## hydroxylated anatase TiO2 (001) slab, 4.7 terminal OH per nm², 3.1 OH per nm² replaced by Br, lateral cell area of 1.28 nm²
r2SCAN+rVV10 results
remark: from a provisional projection
arithmetic mean of the Br-Ti ICOHP over added Br atoms bonded to 2 Ti: -2.51 eV
mean BO(Br–Ti) by ICOBI, added Br bonded to 2 Ti: 0.48